DFT results

Crystal  Symmetry  Case  Functional  Remark  Result  experimental value
TiNiCuAl  F-43m, #216  (001) plane strained biaxially by -1%  r²SCAN+rVV10  -  density of states within about 0.2 eV of the Fermi level 0.475 states/eV per atom; mean Fermi velocity 3.274 10⁵ m/s; energy relative to the unstrained cell 1.400 meV/atom; mean in-plane stress, positive in tension -1.709 GPa  -
MoTa2VC2  Pm  -  PET-OMAD-S (machine-learned potential)  -  shear modulus (Hill average) 124.7 GPa; Young's modulus (Hill average) 318.9 GPa; Poisson's ratio (Hill average) 0.279; longitudinal speed of sound in a polycrystal 5.872 km/s; transverse speed of sound in a polycrystal 3.251 km/s; elastic Debye temperature 464.6 K  -
K2NaH2F  Cm, #8  -  r²SCAN+D3(BJ)  -  hole mass (harmonic mean over directions) 4.212 m_e  -
InSi3C3N  Pm  -  PBEsol  -  lowest optical phonon at the zone centre (negative if imaginary) 140.3 cm⁻¹; mean electronic relative permittivity 7.207; long-wavelength refractive index (mean over directions) 2.684  -
hexagonal perovskite Ba5Ta4O15  -  uniaxial strain ∥ [1-100]: +0.8%  PET-OMat-S (machine-learned potential)  -  lowest optical phonon at the zone centre (negative if imaginary) 54.88 cm⁻¹  -
Sr2WO5  C2/c, #15  (001) plane strained biaxially by +2.4%  PBEsol  -  highest zone-centre vibration of the computed cell 924.0 cm⁻¹; energy relative to the unstrained cell 6.076 meV/atom; mean in-plane stress, positive in tension 2.829 GPa  -
HfRh2Ga  Immm, #71  -  SG4  -  volume 15.0 Å³/atom  -
Mg4RhNi  I422, #97  -  r²SCAN+rVV10  -  Drude plasma energy (mean over directions) 5.701 eV; Drude plasma energy (in the basal plane) 6.213 eV; Drude plasma energy (along c) 4.507 eV; resistivity times mean free path, ρλ (mean over directions) 11.99 10⁻¹⁶ Ω m²; resistivity times mean free path, ρλ (in the basal plane) 10.21 10⁻¹⁶ Ω m²; resistivity times mean free path, ρλ (along c) 18.40 10⁻¹⁶ Ω m²  -
In2Si2S3O3  P1, #1  uniaxial strain ∥ [001]: -2%  PBEsol  -  energy relative to the unstrained cell 1.837 meV/atom; uniaxial stress, positive in tension -1.709 GPa  -
Lu3GaC2F4  Cm  -  PET-MAD-S 1.6 (machine-learned potential)  -  volume 14.4 Å³/atom  -
SbRh3  Pm-3m, #221  (001) plane strained biaxially by -1.2%  LDA  -  density of states within about 0.2 eV of the Fermi level 0.597 states/eV per atom; mean Fermi velocity 3.297 10⁵ m/s; energy relative to the unstrained cell 4.600 meV/atom; mean in-plane stress, positive in tension -4.312 GPa  -
Rb4H2O2BrCl  Pm  -  SevenNet-0 (machine-learned potential)  -  shear modulus (Hill average) 6.80 GPa; Young's modulus (Hill average) 17.67 GPa; highest zone-centre vibration of the computed cell 3720 cm⁻¹; energy of mixing from Rb2HOBr and Rb2HOCl in the P21/m structure 1.631 meV/atom; Poisson's ratio (Hill average) 0.298; longitudinal speed of sound in a polycrystal 2.787 km/s  -
Sn7Si  R3m  +0.75% biaxial strain in the (11-20) plane  PET-OMAD-S (machine-learned potential)  -  lowest optical phonon at the zone centre (negative if imaginary) 25.50 cm⁻¹  -
SrPdF6  R-3, #148  -  r2SCAN  -  formation energy -2.54 eV/atom  -
Cs2GeF2Cl4  I4/mmm, #139  (001) plane strained biaxially by +2%  DD-PBE0  -  calculated smallest direct gap 6.946 eV  -
In3GaAs3Sb  Pmm2, #25  -  SCAN0  -  volume 27.6 Å³/atom  -
Pb3Hg2Se5  R3m, #160  -  r²SCAN+rVV10  -  calculated band gap 0.66 eV  -
NiAg5  Cmmm, #65  -  PBEsol  without LO-TO splitting  highest zone-center phonon frequency 194 cm-1  -
RhAg4  I4/m, #87  uniaxial strain ∥ [001]: -2.4%  r2SCAN  -  lattice constant a 6.429 Å; lattice constant c 3.972 Å; density 10.81 g/cm³; mean distance to the nearest neighbour 2.824 Å; shortest distance from Rh to its first shell of neighbours 2.833 Å; longest distance from Rh to its first shell of neighbours 2.874 Å  -
SnS  P3m1, #156  (0001) plane strained biaxially by +0.75%  HSE06  -  calculated smallest direct gap 1.719 eV  unstrained SnS (orthorhombic, Pnma): smallest direct gap = 1.3 eV (approximate)
CsRbH4N2  Pm, #6  (001) plane strained biaxially by +1.5%  HSE06  -  calculated band gap 3.28 eV  -
TaPt6Sn  P4/mmm, #123  -  MACE-MPA-0 (machine-learned potential)  -  formation energy -0.55 eV/atom  -
In2GeSb2Te7  P-3m1, #164  -  LDA  doubtful: it includes the strain energy of another functional's geometry  formation energy -0.15 eV/atom  -
Heusler FeCo2Ge  -  uniaxial strain ∥ [110]: +2.4%  HSE06  -  density of states within about 0.2 eV of the Fermi level 0.119 states/eV per atom; spin polarisation near the Fermi level 99.19 %; largest spin moment on one atom 3.315 μB; energy relative to the unstrained cell 5.386 meV/atom; uniaxial stress, positive in tension 6.200 GPa  -
Mn2InAl  P4/mmm, #123  -  PBEsol  -  lowest optical phonon at the zone centre (negative if imaginary) 123.1 cm⁻¹  -
CsMgP  P4/nmm, #129  -  HSE06  -  calculated smallest direct gap 2.066 eV  -
AgSO4  P-1  +1.5% biaxial strain in the (010) plane  PET-OMAD-S (machine-learned potential)  -  lowest optical phonon at the zone centre (negative if imaginary) 62.10 cm⁻¹  -
Ca4PSbBr2  P2/m, #10  -  HISS  -  calculated band gap 1.81 eV  -
SrCdOTe  P63mc, #186  keeping the SrZnOTe lattice  r2SCAN  -  calculated smallest direct gap 1.932 eV  -
CsAuF6  R-3, #148  -3% biaxial strain in (10-10), no Poisson relaxation  SOGGA11-X  -  calculated smallest direct gap 7.068 eV  -
Li2O  P42/mnm, #136  uniaxial strain ∥ [100]: -0.75%  vdW-DF-C09  -  calculated smallest direct gap 3.344 eV  -
AuInTe2  R3m  -  PBEsol+D3(BJ)  -  volume 31.5 Å³/atom  -